When BiAgRb<sub>2</sub>F<sub>6</sub> (space group Fm-3m) is calculated with DFT-r2SCAN, the formation energy from the elements is -2.45 eV/atom.